DFT results

DFT (PBEsol) predicts that rhombohedral Ge1 Pt4 Te5 (space group No. 166) has a density of states within about 0.2 eV of the Fermi level of 0.445 states/eV per atom, a shear modulus (Hill average) of 39.95 GPa, a Young's modulus (Hill average) of 107.0 GPa, an elastic constant C11 of 165.2 GPa, an elastic constant C12 of 72.27 GPa and an elastic constant C13 of 97.01 GPa. DFT (PBEsol) gives orthorhombic Ir5 Mn1 Ti2 (space group No. 38) a magnetic moment of 0.36 μB/atom. DFT (PBEsol) predicts that trigonal Li1 Na1 S4 V2 (space group No. 164) (using the NaLiTa$_2$S$_4$ cell parameters) (remark: doubtful: the gap is so narrow that the bands may be inverted) has a hole mass (harmonic mean over directions) of 1.060 m_e. HSE06 hybrid DFT predicts that tetragonal Cd2 Mg1 N4 W1 (space group No. 121) (using the MgZn$_2$WN$_4$ cell parameters) has a calculated smallest direct gap of 3.921 eV. DFT (PBEsol) predicts that tetragonal Al1 As2 Cu2 Hf2 Si1 (space group No. 115) has a bulk modulus of 135 GPa. SevenNet-0 (machine-learned potential) gives rhombohedral Al1 Ga2 Ni4 Y1 (space group No. 166) a lowest optical phonon at the zone centre (negative if imaginary) of 72.97 cm⁻¹. WC gives monoclinic Ag1 Co2 Ni5 (space group No. 3) (-0.75% (001) biaxial strain) a magnetic moment of 0.79 μB/atom. AM05 gives tetragonal As2 Nb1 Sn2 Ti1 (space group No. 99) (+3% (001) biaxial strain) a calculated band gap of 0.00 eV. DFT (PBEsol) gives Ba2MnNbO6 (space group Fm-3m) (remark: not the ground state) a magnetic moment of 0.39 μB/atom. MACE-MPA-0 (machine-learned potential) gives monoclinic Ag2 Hf1 S8 Y2 Zr1 (space group No. 12) a bulk modulus of 60 GPa. r2SCAN meta-GGA gives tetragonal Ca1 O3 Zr1 (space group No. 140) (remark: doubtful) a hole mass (harmonic mean over directions) of 0.858 m_e. evGW@r2SCAN gives rhombohedral Bi1 La1 O6 Zn2 (space group No. 148) (+3.6% shear, axes [11$\bar{2}$0] and [1$\bar{1}$00]) a calculated band gap of 4.43 eV.